With HSE, we obtain for tetragonal FeGeLa3 (#99) (in the La3FeSn lattice) a calculated energy gap of 0.0 eV.